First-principles data

TiMo2SiC4 (P3m1), neutral Va_Ti, 32-atom cell, from the pure elements by PBEsol => formation energy E_f 5.8 eV
Co9PdB4P2 (C2/m), far pair by HSE06 (remark: doubtful: it includes the strain energy of another functional's geometry) => pair binding energy (negative = bound) 0.443 eV
AuCu2Zn (100) (I-4m2), 3.8 Å film by optB88-vdW (remark: doubtful: it includes the strain energy of another functional's geometry) => surface energy σ 1.3 J/m^2
WPt (Amm2), Ir substituting for Pt (next to 4 Pt and 8 W), 1 in 18 by MACE-MPA-0 (machine-learned potential) => substitutional energy 0.0 eV
MgGa2Se2Te2 (P1), Ca_Mg, 1 in 5 by r2SCAN+rVV10 (remark: doubtful: it includes the strain energy of another functional's geometry) => substitutional energy -0.9 eV
Ga4P3Sb (Cm), (010) surface, 7.9 Å film by AM05 => computed energy band gap 1.1 eV
La2Cu3MnGe4 (P-4m2), neutral Va_La, 30-atom cell by HSE06 => electronic DOS in a window of about ±0.4 eV centered on the Fermi energy 0.317 states/eV per atom, spin polarisation near the Fermi level 10.38 %, total spin magnetic moment of the cell 11.98 μB, highest spin magnetic moment among all atomic sites 4.184 μB
InAl2P2Sb (11-20) (P3m1), 4.1 Å film by LDA => EA 3.9 eV
K5CoSeO2 (P4/mmm) by EV93 => highest spin magnetic moment among all atomic sites 1.798 μB
Fe5As (010) (Cmmm), 5.9 Å film by PBEsol => surface energy σ 3.1 J/m^2
LaPt4Zn6 (P-6m2), Mg_Zn (11-fold site), 1 in 18 by r2SCAN => lattice parameter a 7.287 Å, c-axis length 4.063 Å, average bond length at the dopant site (11 nearest neighbors) 2.829 Å, relative variation of the volume per atom 0.636 %
NbS2H, Te_S in a sheet, 1 in 18 by HSE06 => substitutional energy 0.8 eV
NbMo4, slab cut parallel to the (010) plane, about 9 Å thick ({110} on the underlying cubic axes), with W for the outermost Mo by SG4 => E_vac − EF 4.7 eV
Tl2InBiBr6 (R3), neutral H interstitial, 30-atom cell, from the pure elements by BEEF-vdW (remark: doubtful: it includes the strain energy of another functional's geometry) => formation energy E_f 1.4 eV
TiPtGe2 (Pmc21) by r2SCAN => V/N 17 Å3/atom
PdNb2S6 (C2/m) by r2SCAN+D3(BJ) => average layer-to-layer distance 5.802 Å
Mo3B2 (P4/mbm), Ge substituting for Mo (6-fold site), 8.33% Ge by r2SCAN+SOC => electronic DOS in a window of about ±0.4 eV centered on the Fermi energy 0.477 states/eV per atom
NbTi5Si6 (Immm), neutral Nb_Ti (site 1 of 3), 24-atom cell by GAM => electronic DOS in a window of about ±0.4 eV centered on the Fermi energy 0.604 states/eV per atom
LuB12 (Fm-3m) by r2SCAN+rVV10 => electronic DOS in a window of about ±0.4 eV centered on the Fermi energy 0.071 states/eV per atom
ordered AlP0.5As0.5 (Pca21) by HSE06 => computed minimum vertical band gap 1.346 eV
CuAu-type NbIr, W_Ir, 1 in 16 by r2SCAN+SOC => electronic DOS in a window of about ±0.4 eV centered on the Fermi energy 0.733 states/eV per atom
ordered Ge0.5Si2.5C (11-20) (P3m1), 8.4 Å film by BLYP => ionization potential 4.3 eV
AlVO4 (F-43m), Pb substituting for Al, 1 in 8 by r2SCAN => total spin magnetic moment of the cell 1 μB, highest spin magnetic moment among all atomic sites 0.151 μB
Au7Al5 (C2/m), Hg substituting for Al (12-fold site), 1 in 15 by r2SCAN => substitutional energy 1.2 eV